According to PET-OMat-S (machine-learned potential), Ag1 Ga3 La2 Pd4 in No. 115 (remark: doubtful: it relaxed to a cell whose proportions differ from the given one's by over 8%) has a cell volume per atom of 20 Å^3/atom.
According to PBEsol, the Sb_Ge defect in Co7 Ge6 Ti4 in No. 229 (8.33% Sb) has a mean density of states in a window of roughly ±0.4 eV centred on EF of 0.813 states/eV per atom.